## TaSi5C3Ge3 (P3m1)
GGA-PBEsol results
remark: doubtful: it includes the strain energy of another functional's geometry
E_f: 0.16 eV/atom

## Li2Ni3NbO8 (P63mc)
PBE+U results
mean atomic volume: 10.3 Å^3/atom

## Hf2NbCN2 (I4mm)
MACE-MPA-0 (machine-learned potential) results
E_f: -1.34 eV/atom

## Lu2CoIn3 (P63/mmc)
MACE-MPA-0 (machine-learned potential) results
bulk modulus K: 77 GPa

## BaSrNBr (R3m)
GGA-PBEsol results
remark: without LO-TO splitting
maximum zone-center phonon frequency (no LO-TO splitting): 365 cm-1

## CdZnS2 (P3m1), (0001) plane strained biaxially by +1.5%
HSE06@PBE results
theoretical electronic band gap: 2.22 eV

## ZrMoN2 (P-3m1), P-3m1 site ordering, fraction of unlike pairs = 62%
GGA-PBEsol results
density: 8.210 g/cm3
mean nearest-neighbour (NN) spacing: 2.212 angstrom
a: 5.900 angstrom
lattice constant c: 5.776 angstrom

## ZrHfO4 (P4/mmm), P = 5 GPa
GGA-PBEsol results
wavenumber of the lowest-lying optical phonon at the Brillouin zone centre (negative if imaginary): -199.8 cm-1

## PdCoNi6 (R-3m), P = 20 GPa
vdW-DF-C09 results
magnetization M: 0.63 μB/atom

## TaRu3O8 (Cmmm)
GFN1-xTB (tight binding) results
remark: doubtful: it relaxed to a cell whose proportions differ from the given one's by over 8%
modulus of rigidity (Hill average): 67.26 GPa
Hill-averaged Young's modulus: 176.6 GPa

## TiFe (Pm-3m)
GGA-PBEsol results
remark: doubtful
DOS near E_F (about ±0.2 eV): 0.296 states/eV per atom

## La2YScO6 (Amm2)
MACE-MPA-0 (machine-learned potential) results
remark: without LO-TO splitting
maximum zone-center phonon frequency (no LO-TO splitting): 594 cm-1